Computed values

crystal & space group & case & theory & remark & result \\
\hline
4H-SiC & - & As on the C site (As$_\text{C}$), 4H polytype, C(h) site, q = +1, no phonon-carrier scattering, defect concentration 1×10²⁰ cm⁻³, directionally averaged & HSE06 (partly with r2SCAN force constants) + T-matrix and Boltzmann transport & the same calculation in r2SCAN missed its lab check on dopants that give free carriers & lattice thermal conductivity at 300 K (with only the defect's mass change) 209 W/(m K) \\
wurtzite AlN & #186 & Fe on the Al site (Fe$_\text{Al}$), defects with charge -1 and 4 unpaired electrons, no phonon scattering by free carriers, mean over crystal directions & HSE06 (partly with r2SCAN force constants) + T-matrix and Boltzmann transport & the same calculation in r2SCAN missed its lab check on dopants that give free carriers; the defect's scattering is probably a little low; leaves out scattering by the defect's spin or reorientation & lattice thermal conductivity at 300 K (1e17 defects/cm³) 339 W/(m K); lattice thermal conductivity at 300 K (1e18 defects/cm³) 330 W/(m K); lattice thermal conductivity at 300 K (1e19 defects/cm³) 276 W/(m K); lattice thermal conductivity at 300 K (1e20 defects/cm³) 141 W/(m K); lattice thermal conductivity at 300 K (1e21 defects/cm³) 46.5 W/(m K) \\
ZnInGaO$_{4}$ & #160 & Ta on the Ga site (Ta$_\text{Ga}$), ordered structure, charge state +2, phonon-carrier scattering neglected, defect concentration 1×10²⁰ cm⁻³, directionally averaged & PBEsol (partly with r2SCAN force constants) + T-matrix and Boltzmann transport & the same calculation in r2SCAN missed its lab check on dopants that give free carriers; the defect's scattering is probably a little low; the real, disordered material conducts heat much less well & lattice thermal conductivity at 300 K (free paths limited by boundaries to 20 nm) 4.64 W/(m K); lattice thermal conductivity at 300 K (free paths limited by boundaries to 100 nm) 7.80 W/(m K); lattice thermal conductivity at 300 K (free paths limited by boundaries to 1000 nm) 13.0 W/(m K) \\
β-Ga$_{2}$O$_{3}$ & - & interstitial F (F$_\text{i}$), direction-averaged, defect charge -1, carrier-phonon scattering not included & r2SCAN + T-matrix and Boltzmann transport & this method missed its lab check on dopants that give free carriers; the defect's scattering is probably a little low & lattice thermal conductivity at 300 K (1e17 defects/cm³) 18.7 W/(m K); lattice thermal conductivity at 300 K (1e18 defects/cm³) 18.7 W/(m K); lattice thermal conductivity at 300 K (1e19 defects/cm³) 18.4 W/(m K); lattice thermal conductivity at 300 K (1e20 defects/cm³) 16.2 W/(m K); lattice thermal conductivity at 300 K (1e21 defects/cm³) 9.90 W/(m K) \\
zinc blende InP & - & interstitial Ni (Ni$_\text{i}$), neutral point defects, number density 1·10²⁰ cm⁻³ & HSE06 (partly with r2SCAN force constants) + T-matrix and Boltzmann transport & the same calculation in r2SCAN missed its lab check; rough, as an atom is too loosely held to be harmonic & lattice thermal conductivity at 300 K (with only the defect's force-constant change, as if it had no mass) 34.5 W/(m K) \\